First-principles data

cesium magnesium fluoride (CsMgF3) [Pm-3m, No. 221] by HSEsol → calculated electronic band gap 8.95 eV
HfMoN2 [P-6m2] by PW91+SOC → density of states within about 0.2 eV of the Fermi energy 0.627 states/eV per atom, mean carrier speed at the Fermi energy 2.828 10⁵ m/s
PbCdSSe [P4/mmm, No. 123] by PET-OMat-S (machine-learned potential) → bulk modulus 54 GPa
Sn3S2Se [P-3m1] by optB88-vdW → volume 25.9 Å³/atom
zirconium iron germanide (Zr2Fe3Ge) [P63/mmc, No. 194], +3% axial strain in the [0001] direction by SevenNet-0 (machine-learned potential) → volume 15.1 Å³/atom
HfSSe [P3m1, No. 156] by HSEsol → calculated E_g^dir 2.307 eV
Cd3ZnS4 [P3m1], -1.2% biaxial strain in the (0001) plane by LDA → orientationally averaged effective hole mass (harmonic average) 0.338 m0, elastic strain energy 2.466 meV atom⁻¹, mean in-plane stress σ_∥ (positive = tensile) -1.339 GPa
Al-W-Co compound AlWCo4 [F-43m, No. 216] by MACE-MPA-0 (machine-learned potential) (remark: without LO-TO splitting) → maximum zone-center phonon frequency (no LO-TO splitting) 334 1/cm
4H-SnS2 by LDA → formation energy from the elements -0.54 eV per atom [expt.: SnS2 (P-3m1): formation enthalpy -153.5 kJ/mol (298 K)]
K2SeCl3I3 [R3m, No. 160], pressure: 2 GPa by PBEsol → volume 30.2 Å³/atom
AuSb2 [Pa-3] by vdW-DF2 → density of states within about 0.4 eV of the Fermi energy 0.522 states/eV per atom
WSSe, 2D sheet, -1% equibiaxial in-plane strain by PBE → elastic strain energy 3.131 meV atom⁻¹, mean in-plane 2D stress (positive = tensile) -1.641 N/m